Computed values

Compound; System; Functional; Remark; Dopant or impurity segregation energy, bulk Mo substitutional site as zero (negative if trapped) [eV]
W solute at the Σ19 (116)/[11̄0] symmetrical tilt grain boundary of bcc Mo; on a Mo site at a distance of 2.6 Å from the grain boundary plane, 1 solute atom per 0.61 nm² of boundary; r²SCAN; this method missed its lab check; 0.01